C in Fd$\bar{3}$m, substitutional O dopant, charge +1, spin 1/2, about C3v symmetry, nucleus: C with 4 C at 1.53 to 1.54 Å, 3.71 Å from the atom with the most spin, mean of 3 alike / PBEsol on HSE06 geometries / isotropic ¹³C hyperfine coupling constant 11.5 MHz / ¹³C anisotropic hyperfine parameter b (A∥ = a + 2b) 1.39 MHz / Voronoi spin population of the atom 0.011 electrons
Si(100)-(2×1), with one H on each dimer atom, etch step Cl2(g) → Cl (on a further Si) + Cl (on the site's own Si and its neighbour Si), with the surface's Si-Si (the named bond) parted (the first reaction of Cl2 near the Si-Si dimer bond of (*Si)2(*SiH)SiCl), 1.18 nm² cell / rev-vdW-DF2//r²SCAN+rVV10 (remark: not checked against measurements) / ΔE$_{ads}$ before reaction (negative if bound) -0.29 eV / ΔE from the separated reactants to the product -1.55 eV
aqueous cleavage of the Zn-O bond of Zn(OH)(H2O)2-OSn(OH)3 (a cluster model of an oxide of In, Ga, Zn or Sn, such as IGZO or ITO) by HF with H3O⁺, route starting with metal binding of the new group, in 1 M pre-associated etchant with 3 extra explicit solvent waters / ωB97M-V/SMD//B3LYP-D4 (remark: this method missed its lab check; no saddle was found, so a constrained structure stands in for it; includes the metal's uptake of water; the metal may hold too few waters; forms with a further bridge, which can be much lower, were left out) / free energy of the third transition state (Zn-O bond breaking) with respect to the isolated reactants at 25 °C -114.6 kJ mol⁻¹
ordered Ge$_{0.25}$Si$_{0.75}$ in P$\bar{4}$m2, Gd incorporated on the Si sublattice, ordered alloy, Wyckoff position 2g with 2 Si and 2 Ge neighbors at an average distance of 2.38 Å / DD-RSH-CAM (remark: a charge may not be stable; this method missed its lab check on levels) / zero-phonon transition energy for electron capture by the q = 0 defect 0.49 eV
amorphous InGaZnO$_{4}$ capped with amorphous SiO$_{2}$, Ga atom (bonded to 3 O at 1.82 to 1.94 Å and 1 In at 2.59 Å; 1.5 Å from the defect's centre; 2.4 Å into the amorphous InGaZnO4 from the interface) at an O vacancy (charge 0; 1.3 Å into the amorphous InGaZnO4 from the interface) in a stack / HSE06 ΔSCF (remark: atoms' shifts narrowly missed their lab check; one small model of the interface; includes a wider rearrangement of the stack) / E$_{B}$(Ga 2p, with defect) − E$_{B}$(Ga 2p, same atom without defect) -0.76 eV
interstitial H near the interface of amorphous HfO2 on monolayer MoS2, 0.3 Å into the monolayer MoS2 from interface 1, bonded to 1 O at charge +1, bonded to 1 Hf at charge -1 / HSE06+D3(BJ) (remark: one site in one model; its depth differs with its charge; this method missed its lab check) / effective correlation energy U_eff at charge state 0 -2.60 eV
substitutional Cu at the Mo site 1.5 Å below the Si-terminated Mo$_{3}$Si(110) surface, copper relaxes away from the ideal site / BEEF-vdW on rescaled rev-vdW-DF2 geometries (remark: the same calculation in rev-vdW-DF2 missed its lab check on pure metals) / ΔE$_{sub}$ (Cu from Cu(s), Mo to Mo(s)) 1.28 eV / ΔE$_{seg}$ (this site minus the equivalent site at 4.1 Å depth) -0.48 eV
hydroxylated monoclinic ZrO2(-111), with 4.5 bridging OH per nm², reaction butanal → C4H7O* + H* (as an enolate), 1.33 nm² cell / rev-vdW-DF2//r²SCAN+rVV10 (remark: r2SCAN+rVV10 missed its lab check on barriers; includes a rearrangement of the surface) / E$_{a}$ from the adsorbed state 0.55 eV